DFT results

| Compound | System | Method | Remark | Long-range migration barrier from the deepest site (charge +2) [eV] |
|---|---|---|---|---|
| oxygen vacancy (V_O) in amorphous InGaZnO4 quenched at 270 K/ps | realization no. 4 of the 168-atom cell | DD-PBE0 | a learned potential made the glass; not checked against measurements; corrected for the glass's own relaxation | 1.85 |